Calculated properties

r2SCAN+rVV10 run on RbGd2CuSe4 in Cmcm finished: density = 6.12 g/cm³, energy above competing phases = -25 meV/atom, cohesive energy = 4.79 eV/atom
r2SCAN+D4 run on CHN2Cl2 in P-1 finished: density = 1.93 g/cm³
DFT-PBEsol run on HgPdV2S4 in C2/m finished: density = 6.74 g/cm³, states at Fermi level = 0.54 per eV per atom
DFT-PBE run on BaRh₄O₈ in I4/m finished: density = 7.24 g/cm³, cohesive energy = 4.94 eV/atom, states at Fermi level = 0.55 per eV per atom
r2SCAN+rVV10 run on Na₄HgP₂ in R3̄m finished: density = 3.27 g/cm³, energy above competing phases = -9 meV/atom, cohesive energy = 2.22 eV/atom
DFT-PBE run on ScTi₂B₂N₂ in R3̄m finished: density = 4.69 g/cm³, energy above competing phases = 31 meV/atom, cohesive energy = 6.85 eV/atom, states at Fermi level = 0.20 per eV per atom
DFT-r2SCAN run on NaFe₄ScO₈ in R3m finished: density = 4.40 g/cm³, energy above competing phases = 102 meV/atom, cohesive energy = 5.32 eV/atom
r2SCAN+rVV10 run on manganese(III) arsenate in I4₁md finished: density = 5.53 g/cm³, energy above competing phases = 65 meV/atom, cohesive energy = 4.63 eV/atom, states at Fermi level = 0.15 per eV per atom
r2SCAN+rVV10 run on BiSnI₂ in R3̄m finished: density = 6.09 g/cm³, energy above competing phases = 16 meV/atom, cohesive energy = 2.61 eV/atom, states at Fermi level = 0.01 per eV per atom
r2SCAN+D4 run on CdZnAsBr₇ in P6₃mc finished: density = 4.07 g/cm³, energy above competing phases = 128 meV/atom
r2SCAN+rVV10 run on TlWSe₂Cl in Pca2₁ finished: density = 7.94 g/cm³, cohesive energy = 4.32 eV/atom
DFT-r2SCAN run on copper(I) vanadate in I4̄2m finished: density = 5.53 g/cm³, energy above competing phases = 50 meV/atom, cohesive energy = 4.81 eV/atom
r2SCAN+U run on CuCrF₆ in R3̄ finished: density = 4.31 g/cm³, energy above competing phases = -18 meV/atom
DFT-r2SCAN run on Mn₄As₂Se in Cmcm finished: density = 4.76 g/cm³, cohesive energy = 3.59 eV/atom
DFT-r2SCAN run on MgNiPt₂B in P6̄2m finished: density = 12.29 g/cm³, cohesive energy = 5.27 eV/atom, states at Fermi level = 0.27 per eV per atom
DFT-r2SCAN run on calcium carbide in I4/mmm finished: density = 2.23 g/cm³, energy above competing phases = -24 meV/atom, cohesive energy = 5.91 eV/atom [expt.: density 2.22 g/cm³ (C11 tetragonal)]
rev-vdW-DF2 run on HSi₂O₃Br in P1 finished: density = 2.38 g/cm³, energy above competing phases = 37 meV/atom
DFT-PBE run on Y₄N₂S₃ in C2/m finished: density = 4.15 g/cm³, energy above competing phases = -25 meV/atom, cohesive energy = 6.02 eV/atom
DFT-r2SCAN run on LiBPO₄F in P2₁ finished: density = 2.39 g/cm³, energy above competing phases = 25 meV/atom, cohesive energy = 5.52 eV/atom
r2SCAN+rVV10 run on Rb₂AuInI₆ in C2/m finished: density = 5.06 g/cm³, energy above competing phases = 57 meV/atom, cohesive energy = 2.57 eV/atom
DFT-r2SCAN run on HfVSi in Pnma finished: density = 9.01 g/cm³, cohesive energy = 6.00 eV/atom, states at Fermi level = 0.58 per eV per atom
r2SCANh run on LaPtAs in P63/mmc finished: density = 10.09 g/cm³
r2SCAN+U run on Cs₁₂Cr₅O₁₆F₇ in R3̄m finished: density = 4.14 g/cm³, energy above competing phases = 37 meV/atom
DFT-r2SCAN run on LaAcTi₂O₆ in R32 finished: density = 7.32 g/cm³, cohesive energy = 6.89 eV/atom, states at Fermi level = 0.333 per eV per atom
DFT-PBE run on Mg₂NbN₃ in C2/m finished: density = 4.80 g/cm³, energy above competing phases = 28 meV/atom, cohesive energy = 5.30 eV/atom
DFT-PBE run on LiMn₃FeF₁₀ in C2 finished: density = 3.70 g/cm³, energy above competing phases = 42 meV/atom, cohesive energy = 4.35 eV/atom
DFT-r2SCAN run on Si₃B₃N₇ in R3 finished: density = 3.37 g/cm³, energy above competing phases = 354 meV/atom, cohesive energy = 6.06 eV/atom
DFT-r2SCAN run on K₂MnVO₄ in I4̄ finished: density = 3.28 g/cm³, cohesive energy = 4.81 eV/atom
DFT-r2SCAN run on Hf₃Nb₂GaSn₃ in P6₃/mcm finished: density = 10.73 g/cm³, energy above competing phases = -61 meV/atom, cohesive energy = 5.44 eV/atom, states at Fermi level = 0.28 per eV per atom
r2SCAN+rVV10 run on Mn₂AgAsSe in Cm finished: density = 5.70 g/cm³, energy above competing phases = 145 meV/atom, cohesive energy = 3.58 eV/atom
DFT-r2SCAN run on δ′-dititanium nitride finished: density = 4.83 g/cm³, energy above competing phases = 16 meV/atom, cohesive energy = 6.16 eV/atom, states at Fermi level = 0.41 per eV per atom [expt.: Ti2N (P42/mnm): density 4.91 g/cm³ (X-ray density)]
DFT-PBE run on Mo5Si2P in Fmmm finished: density = 8.26 g/cm³, cohesive energy = 5.91 eV/atom, states at Fermi level = 0.86 per eV per atom